{"formula": "monoclinic ZrO2", "sg": "P21/c", "case": "Hf on Zr's site next to Mg on Zr's site, charge -1, spin 1/2, about C1 symmetry, nucleus: Zr with 7 O at 2.05 to 2.26 Å, 4.73 Å from the atom with the most spin", "xc": "PBEsol on HSE06 geometries", "remark": "this charge is never the stable one", "CQ(⁹¹Zr) [MHz]": -25.0, "N↑ − N↓ in the atom's Voronoi cell [electrons]": 0.001}